DFT results

Q: What does HSE06 on r2SCAN geometries give for an O atom (bonded to 4 In at 2.15 to 2.32 Å) in amorphous ternary oxide containing indium and gallium in a mole ratio of 2 to 1 (pristine, quenched model 8) (remark: such values missed their lab check; a learned potential made the glass)?
A: The ¹⁷O QCC (C_Q) is -3.07 MHz.